ordered In₀.₅Al₀.₅P₀.₅As₀.₅ (Pmm2, orthorhombic) (+3% shear deformation between [100] and [001]) was studied in PBEsol, where its average distance from each atom to its closest neighbor equals 2.445 Å, its shortest As–neighbor distance in the first coordination shell equals 2.460 Å and its maximum first-shell As–neighbour separation r_max equals 2.614 Å.
CdGeI₄ (Pm, monoclinic) (-2.25% strain along [010], no Poisson relaxation) was studied in PBE+D3(BJ), where its average distance from each atom to its closest neighbor equals 2.985 Å, its shortest I–neighbor distance in the first coordination shell equals 2.983 Å and its maximum first-shell I–neighbour separation r_max equals 3.016 Å.
Within PBEsol, VAgK₂Se₄ (Fddd, orthorhombic) (-3% biaxial strain in (001), no Poisson relaxation) is found to have an average distance from each atom to its closest neighbor of 2.560 Å, a shortest V–neighbor distance in the first coordination shell of 2.300 Å and a maximum first-shell V–neighbour separation r_max of 2.300 Å.
Within PBEsol, SnInPd (Amm2, orthorhombic) (with the lattice vectors of CuInSn) is found to have an average distance from each atom to its closest neighbor of 2.829 Å and an average nearest-neighbor distance at the 12-coordinate Pd site of 2.936 Å.
Within PBEsol, ordered SrHf₀.₅Zr₀.₅O₃ (P4/mmm, tetragonal) (with the lattice vectors of Sr₂HfTiO₆) is found to have an average distance from each atom to its closest neighbor of 2.159 Å and an average nearest-neighbor distance at the 6-coordinate Zr site of 2.005 Å.
Within PBE, a two-dimensional crystal of CuCl₂ (+1% equibiaxial in-plane strain) is found to have an average distance from each atom to its closest neighbor of 2.288 Å, a vertical distance between the top and bottom atoms of 2.718 Å, a shortest Cu–neighbor distance in the first coordination shell of 2.288 Å and a maximum first-shell Cu–neighbour separation r_max of 2.288 Å.
Within PBE, Pd₂CoTi₃Ge₃ (Amm2, orthorhombic) (+2.25% shear deformation between [010] and [001]) is found to have an average distance from each atom to its closest neighbor of 2.494 Å, a shortest Ti–neighbor distance in the first coordination shell of 2.630 Å and a maximum first-shell Ti–neighbour separation r_max of 3.097 Å.
BeSO4 (I-4) (-3% uniaxial strain along [110], other dimensions held) was studied in PBEsol, where its average distance from each atom to its closest neighbor equals 1.499 Å, its shortest O–neighbor distance in the first coordination shell equals 1.476 Å and its maximum first-shell O–neighbour separation r_max equals 1.620 Å.
Within PBEsol, a sheet of GeSe2 (on the lattice of TiSe2) is found to have an average distance from each atom to its closest neighbor of 2.523 Å, a vertical distance between the top and bottom atoms of 3.081 Å and an average nearest-neighbor distance at the 6-coordinate Ge site of 2.523 Å.
ordered Mg₀.₅Zn₀.₅O (Pmn2₁, orthorhombic) (+3% strain along [001], no Poisson relaxation) was studied in PBE, where its average distance from each atom to its closest neighbor equals 2.007 Å, its shortest Zn–neighbor distance in the first coordination shell equals 2.013 Å and its maximum first-shell Zn–neighbour separation r_max equals 2.043 Å.
Within PBEsol, NbTaScLuO₈ (P2, monoclinic) (+4.5% biaxial strain in (010), no Poisson relaxation) is found to have an average distance from each atom to its closest neighbor of 2.005 Å, a shortest Lu–neighbor distance in the first coordination shell of 2.230 Å and a maximum first-shell Lu–neighbour separation r_max of 2.329 Å.
Within PBE, Pt₂FeRe (Pmmm, orthorhombic) (with the lattice vectors of MnFePt₂) is found to have an average distance from each atom to its closest neighbor of 2.691 Å and an average nearest-neighbor distance at the 12-coordinate Re site of 2.728 Å.